Simulation summary

formula, case, method, N effective coordination number, mean bond length around N [Å]
rock-salt Al₀.₈₃Sc₀.₁₇N doped with 16.7 at.% Lu (cation basis), "0 GPa, Al₃₂Sc₈Lu₈N₄₈ quasirandom supercell, single configuration", r2SCAN+rVV10, 5.6, 2.109
zinc blende Ga₀.₇₅Sc₀.₂₅N doped with 25% Al on the cation sites, "0 GPa, Ga₂₄Sc₁₂Al₁₂N₄₈ quasirandom supercell, single configuration", r2SCAN+rVV10, 3.9, 1.963
wurtzite AlN with Mg on 8.33% of the cation sites and Ge on 8.33% of the cation sites, "stress-free, one quasi-random Al40Mg4Ge4N48 cell", r2SCAN+rVV10, 3.9, 1.895
rock-salt Al₀.₆₇Sc₀.₃₃N doped with 12.5 at.% In (cation basis), "0 GPa, Al₂₆Sc₁₆In₆N₄₈ quasirandom supercell, single configuration", r2SCAN+rVV10, 5.7, 2.128
"(Ca, Ge)-codoped w-GaN with Ca on 25% and Ge on 25% of cation sites", "0 GPa, Ga₂₄Ca₁₂Ge₁₂N₄₈ quasirandom supercell, single configuration", r2SCAN+rVV10, 3.2, 1.945
"layered hexagonal phase of Al₀.₆₇Sc₀.₃₃N with a boron cation fraction of 8.33%, constrained to stay flat", "εxx = εyy = -3% referred to the wurtzite phase's (0001) plane, one SQS realization, Al₂₈Sc₁₆B₄N₄₈", r2SCAN+rVV10, 2.8, 1.775
zinc blende Ga0.75Sc0.25N with In on 4.17% of the cation sites, "stress-free, one quasi-random Ga34Sc12In2N48 cell", r2SCAN+rVV10, 3.9, 1.987
"Mg/Si co-doped zinc-blende AlN (4.17% Mg and 4.17% Si, as fractions of cation sites)", "0 GPa, Al₄₄Mg₂Si₂N₄₈ quasirandom supercell, single configuration", r2SCAN+rVV10, 3.9, 1.886
rock-salt Al₀.₆₇Sc₀.₃₃N doped with 4.17 at.% Gd (cation basis), "0 GPa, Al₃₀Sc₁₆Gd₂N₄₈ quasirandom supercell, single configuration", r2SCAN+rVV10, 5.7, 2.115
zinc blende Ga0.75Sc0.25N with Gd on 4.17% of the cation sites, "stress-free, one quasi-random Ga34Sc12Gd2N48 cell", r2SCAN+rVV10, 3.9, 1.990
"Zn/Nb co-doped zinc-blende GaN (8.33% Zn and 4.17% Nb, as fractions of cation sites)", "0 GPa, Ga₄₂Zn₄Nb₂N₄₈ quasirandom supercell, single configuration", r2SCAN+rVV10, 3.9, 1.951
"(Mg, Ta)-codoped w-AlN with Mg on 25% and Ta on 12.5% of cation sites", "(0001) film, biaxial strain ε = +3%, one quasi-random cation arrangement in an Al₃₀Mg₁₂Ta₆N₄₈ cell", r2SCAN+rVV10, 3.8, 1.953
"layered hexagonal phase of Ga₀.₇₅Sc₀.₂₅N with an indium cation fraction of 12.5%, constrained to stay flat", "0 GPa, Ga₃₀Sc₁₂In₆N₄₈ quasirandom supercell, single configuration", r2SCAN+rVV10, 4.0, 2.037
"layered hexagonal phase of Ga₀.₇₅Sc₀.₂₅N with an yttrium cation fraction of 8.33%, constrained to stay flat", "0 GPa, Ga₃₂Sc₁₂Y₄N₄₈ quasirandom supercell, single configuration", r2SCAN+rVV10, 4.0, 2.041
zinc blende Al₀.₈₃Sc₀.₁₇N doped with 16.7% La on the cation sites, "0 GPa, Al₃₂Sc₈La₈N₄₈ quasirandom supercell, single configuration", r2SCAN+rVV10, 3.4, 1.959
zinc blende Al0.75Sc0.25N with Ga on 16.7% of the cation sites, "stress-free, one quasi-random Al28Sc12Ga8N48 cell", r2SCAN+rVV10, 3.9, 1.943